DFT results

RPBE gives bcc Mo symmetric tilt Σ9 (114)/[1-10] GB with Cr solute (1 solute atom per 0.84 nm²) (remark: the same calculation in r2SCAN missed its lab check) a segregation energy from a substitutional site in bulk Mo (negative if bound) (most stable site) of -0.65 eV.